Calculated properties

DFT (LDA) run on cubic Ni₃PdIn₈ (Pm3̄m) finished: volume = 19.1 Å³ per atom
vdW-DF-cx run on trigonal Na₂BaO₂ (P3̄m1) finished: volume = 17.2 Å³ per atom
r²SCAN+SOC run on tetragonal V₃AgCu (I4mm) finished: volume = 13.6 Å³ per atom
HISS run on cubic YAlF₆ (Fm3̄m) finished: volume = 15.7 Å³ per atom
PET-OMat-S (machine-learned potential) run on orthorhombic SnHf₃O₈ (Immm) finished: volume = 12.7 Å³ per atom
r²SCAN+rVV10 run on Sn2PtSe6 (P-31m) finished: volume = 25.2 Å³ per atom
DFT (LDA) run on hexagonal YScCSe (P6₃mc) finished: volume = 17.2 Å³ per atom
PET-OMat-S (machine-learned potential) run on tetragonal EuFCl (P4/nmm) finished: volume = 19.9 Å³ per atom
r²SCAN+D3(BJ) run on trigonal WSSe (P3̄m1), -2.4% biaxial strain in the (0001) plane finished: volume = 18.5 Å³ per atom
HISS run on monoclinic CuCdAlTe₃ (Cm) finished: volume = 29.7 Å³ per atom
r²SCAN+rVV10 run on tetragonal Fe₂Ga (I4/mcm) finished: volume = 12.9 Å³ per atom
DFT (r2SCAN) run on tetragonal YPt₅Te (P4/mmm) finished: volume = 18.4 Å³ per atom